According to scalar-relativistic ωB97M-V, an isolated pair of neutral Nb and Ru atoms (lowest electronic state found, spin-unrestricted) (remark: unlike r2SCAN's) has a net number of unpaired spins (0.45 Å apart) of 1 and a net number of unpaired spins (0.5 Å apart) of 1. At the scalar-relativistic ωB97M-V level, an isolated Mg⁰–Lu⁰ atom pair (lowest-energy state found, separate α and β spatial orbitals) (remark: unlike r2SCAN's) shows a net number of unpaired spins (2 Å apart) of 3, a net number of unpaired spins (2.2 Å apart) of 3 and a net number of unpaired spins (2.4 Å apart) of 1. According to scalar-relativistic Hartree-Fock, an isolated pair of neutral Mn and Zn atoms (lowest electronic state found, spin-unrestricted) (remark: unlike r2SCAN's) has a net number of unpaired spins (1.8 Å apart) of 7, a net number of unpaired spins (2 Å apart) of 7 and a net number of unpaired spins (2.2 Å apart) of 7. According to scalar-relativistic r²SCAN, an isolated Ne⁰–Cl⁰ atom pair (lowest-energy state found, separate α and β spatial orbitals) has a net number of unpaired spins (0.125 Å apart) of 3, a net number of unpaired spins (0.15 Å apart) of 3, a net number of unpaired spins (0.2 Å apart) of 3, a net number of unpaired spins (0.25 Å apart) of 3, a net number of unpaired spins (0.3 Å apart) of 3 and a net number of unpaired spins (0.45 Å apart) of 1. According to scalar-relativistic MP2, an isolated Sr⁰–Zr⁰ atom pair (lowest-energy state found, separate α and β spatial orbitals) (remark: unlike r2SCAN's) has a net number of unpaired spins (1.2 Å apart) of 4, a net number of unpaired spins (1.8 Å apart) of 0.00, a net number of unpaired spins (2 Å apart) of 0.00 and a net number of unpaired spins (2.2 Å apart) of 0.00. According to scalar-relativistic LDA, an isolated S⁰–Hg⁰ atom pair (lowest-energy state found, separate α and β spatial orbitals) (remark: unlike r2SCAN's) has a net number of unpaired spins (2.4 Å apart) of 0.00. At the scalar-relativistic Hartree-Fock level, an isolated Se⁰–Pd⁰ atom pair (lowest-energy state found, separate α and β spatial orbitals) (remark: unlike r2SCAN's) shows a net number of unpaired spins (0.3 Å apart) of 2, a net number of unpaired spins (0.4 Å apart) of 0.00 and a net number of unpaired spins (1 Å apart) of 0.00. According to scalar-relativistic r²SCAN, an isolated pair of neutral Al and Rh atoms (lowest electronic state found, spin-unrestricted) has a net number of unpaired spins (1.1 Å apart) of 0.00, a net number of unpaired spins (1.2 Å apart) of 0.00, a net number of unpaired spins (1.3 Å apart) of 0.00, a net number of unpaired spins (1.4 Å apart) of 0.00, a net number of unpaired spins (1.5 Å apart) of 0.00 and a net number of unpaired spins (1.6 Å apart) of 0.00. According to scalar-relativistic r²SCAN, an isolated S⁰–Pb⁰ atom pair (lowest-energy state found, separate α and β spatial orbitals) has a net number of unpaired spins (2.2 Å apart) of 0.00. At the scalar-relativistic r²SCAN level, an isolated V⁰–Pd⁰ atom pair (lowest-energy state found, separate α and β spatial orbitals) shows a net number of unpaired spins (2 Å apart) of 3. According to scalar-relativistic r²SCAN, an isolated pair of neutral Rh and Cs atoms (lowest electronic state found, spin-unrestricted) has a net number of unpaired spins (1.6 Å apart) of 0.00, a net number of unpaired spins (1.8 Å apart) of 0.00, a net number of unpaired spins (2 Å apart) of 0.00 and a net number of unpaired spins (2.2 Å apart) of 0.00. At the scalar-relativistic r²SCAN level, an isolated Ne⁰–Nb⁰ atom pair (lowest-energy state found, separate α and β spatial orbitals) shows a net number of unpaired spins (1.1 Å apart) of 1, a net number of unpaired spins (1.2 Å apart) of 1, a net number of unpaired spins (1.3 Å apart) of 3, a net number of unpaired spins (1.4 Å apart) of 5, a net number of unpaired spins (1.5 Å apart) of 5 and a net number of unpaired spins (1.6 Å apart) of 5.